DFT results

zinc-blende cadmium(II) sulfide, +1% equibiaxial strain in (110) by r2SCAN => D_calc 4.667 g/cm³, nearest-neighbor distance averaged over all atoms 2.554 Å, min. Cd–1NN distance 2.554 Å, largest Cd–ligand distance in the first coordination shell 2.558 Å, εzz (z normal to the (110) plane) -1.019 % [expt.: unstrained CdS (cubic, F-43m): density 4.82 g/cm³]
Sc2Te2O6ClF (space group Pm) by r2SCAN => D_calc 3.917 g/cm³, nearest-neighbor distance averaged over all atoms 1.943 Å, cell parameter a 4.975 Å, cell length b 6.650 Å, lattice parameter c 6.407 Å, β angle of the conventional unit cell 97.71 °
Cu2HgTiTe4 (space group I-42m) by r2SCAN => D_calc 6.354 g/cm³, nearest-neighbor distance averaged over all atoms 2.624 Å, cell parameter a 6.152 Å, lattice parameter c 12.23 Å, ⟨d⟩ from the Ti site to its 4 NNs 2.638 Å
MgCdZn5Se7 (space group R3m) by HSE06 => D_calc 4.943 g/cm³, nearest-neighbor distance averaged over all atoms 2.491 Å, cell parameter a 4.093 Å, lattice parameter c 70.62 Å, ⟨d⟩ from the Se site to its 4 NNs 2.513 Å